{"formula": "SiP2O6F2", "sg": "P-3", "case": "-0.75% biaxial strain in the (0001) plane", "xc": "MACE-MPA-0+D3(BJ) (machine-learned potential)", "strain energy [meV per atom]": 0.536, "half-trace of the in-plane stress tensor (compression negative) [GPa]": -0.931}
{"formula": "Ce2O2S", "sg": "P-3m1", "case": "(0001) in-plane biaxial strain of +1%", "xc": "SevenNet-l3i5 (machine-learned potential)", "strain energy [meV per atom]": 1.809, "half-trace of the in-plane stress tensor (compression negative) [GPa]": 1.543}
{"formula": "SnSi7C2", "sg": "Cm", "case": "+0.8% biaxial strain in the (001) plane", "xc": "MACE-MPA-0 (machine-learned potential)", "strain energy [meV per atom]": 0.887, "half-trace of the in-plane stress tensor (compression negative) [GPa]": 1.025}
{"formula": "AgCu8", "sg": "P-31m", "case": "-0.5% uniaxial strain along [1-100]", "xc": "r2SCAN meta-GGA", "strain energy [meV per atom]": 0.234, "stress along the uniaxial loading direction (positive for tension) [GPa]": -0.916}
{"formula": "CePt4In", "sg": "F-43m", "case": "(001) in-plane biaxial strain of -2%", "xc": "PET-OMat-S (machine-learned potential)", "strain energy [meV per atom]": 9.897, "half-trace of the in-plane stress tensor (compression negative) [GPa]": -4.382}
{"formula": "LaAg2O4", "sg": "I41/a", "case": "(001) in-plane biaxial strain of +1.5%, no out-of-plane cell relaxation", "xc": "DFT (PBEsol)", "strain energy [meV per atom]": 4.306, "half-trace of the in-plane stress tensor (compression negative) [GPa]": 3.701}
{"formula": "In5GaP4Sb2", "sg": "Pmm2", "case": "+1.6% biaxial strain in the (010) plane", "xc": "MACE-MPA-0 (machine-learned potential)", "strain energy [meV per atom]": 4.329, "half-trace of the in-plane stress tensor (compression negative) [GPa]": 1.511}
{"formula": "Hf4TiAl3", "sg": "Fmmm", "case": "+4.5% biaxial strain in the (001) plane", "xc": "CHGNet 0.3.0 (machine-learned potential)", "strain energy [meV per atom]": 24.54, "half-trace of the in-plane stress tensor (compression negative) [GPa]": 4.524}
{"formula": "NbRh5", "sg": "Cmmm", "case": "-1.6% biaxial strain in the (010) plane", "xc": "MACE-MPA-0 (machine-learned potential)", "strain energy [meV per atom]": 9.427, "half-trace of the in-plane stress tensor (compression negative) [GPa]": -6.596}
{"formula": "CuNbO3", "sg": "C2/m", "case": "+4.5% uniaxial strain along [100], other dimensions held", "xc": "DFT (PBEsol)", "strain energy [meV per atom]": 7.629, "stress along the uniaxial loading direction (positive for tension) [GPa]": 4.575}
{"formula": "Ta3W2Mo", "sg": "Cmmm", "case": "-1% biaxial strain in the (100) plane", "xc": "r2SCAN meta-GGA", "remark": "doubtful", "strain energy [meV per atom]": 2.994}
{"formula": "wurtzite InN", "sg": "P63mc", "case": "+3.38% shear strain between [1-100] and [11-20]", "xc": "r2SCAN+D4", "strain energy [meV per atom]": 3.112, "stress in shear [GPa]": 1.903}
{"formula": "GaAl5P4As2", "sg": "Cm", "case": "-2% biaxial strain in the (001) plane", "xc": "PET-OMAD-S+D3(BJ) (machine-learned potential)", "strain energy [meV per atom]": 7.168, "half-trace of the in-plane stress tensor (compression negative) [GPa]": -2.873}
{"formula": "GST124", "sg": "R3m", "case": "+0.75% shear, axes [1-100] and [0001]", "xc": "BEEF-vdW", "strain energy [meV per atom]": 0.036, "stress in shear [GPa]": 0.056}
{"formula": "monoclinic aluminum niobate", "sg": "C2/m", "case": "under uniaxial strain of -0.75% in the [010] direction", "xc": "PET-MAD-S 1.6+D3(BJ) (machine-learned potential)", "strain energy [meV per atom]": 0.548, "stress along the uniaxial loading direction (positive for tension) [GPa]": -2.058}
{"formula": "ordered In0.5Ga0.5P", "sg": "P3m1", "case": "(0001) in-plane biaxial strain of +0.75%", "xc": "GFN1-xTB (tight binding)", "strain energy [meV per atom]": 1.146, "half-trace of the in-plane stress tensor (compression negative) [GPa]": 1.039}
{"formula": "Pd8Te", "sg": "I4/mmm", "case": "+2.25% uniaxial strain along [110]", "xc": "GFN1-xTB (tight binding)", "strain energy [meV per atom]": 0.062, "stress along the uniaxial loading direction (positive for tension) [GPa]": 0.283}
{"formula": "Cs3Ag2I", "sg": "P4/mmm", "case": "+3% uniaxial strain along [100]", "xc": "DFT (PBEsol)", "strain energy [meV per atom]": 1.646, "stress along the uniaxial loading direction (positive for tension) [GPa]": 0.436}
{"formula": "Ni2PdSn2", "sg": "P3m1", "case": "(0001) in-plane biaxial strain of +0.5%", "xc": "MACE-MPA-0 (machine-learned potential)", "strain energy [meV per atom]": 0.700, "half-trace of the in-plane stress tensor (compression negative) [GPa]": 1.321}
{"formula": "Sc3CoRh2Pt6", "sg": "C2/m", "case": "(001) in-plane biaxial strain of -2.4%", "xc": "r2SCAN meta-GGA", "remark": "doubtful", "strain energy [meV per atom]": 24.76}
{"formula": "Ca3Ag4In2", "sg": "C2/m", "case": "under uniaxial strain of -1.2% in the [100] direction", "xc": "SevenNet-l3i5 (machine-learned potential)", "strain energy [meV per atom]": 0.436, "stress along the uniaxial loading direction (positive for tension) [GPa]": -0.472}
{"formula": "Li2SrNb2O7", "sg": "I4/mmm", "case": "+1% biaxial strain in the (001) plane", "xc": "r2SCAN meta-GGA", "strain energy [meV per atom]": 2.412, "half-trace of the in-plane stress tensor (compression negative) [GPa]": 3.423}
{"formula": "YNiSb", "sg": "F-43m", "case": "(001) in-plane biaxial strain of +1.6%, no out-of-plane cell relaxation", "xc": "SCAN", "strain energy [meV per atom]": 7.674, "half-trace of the in-plane stress tensor (compression negative) [GPa]": 3.804}
{"formula": "ordered Cd2PdGa0.5Al0.5", "sg": "P-6m2", "case": "(0001) in-plane biaxial strain of -2.4%", "xc": "r2SCAN-L", "remark": "doubtful", "strain energy [meV per atom]": 14.47}